Calculated properties

MgOsO3 (space group R-3c) was studied in DFT (PBE), where its K0 equals 200 GPa.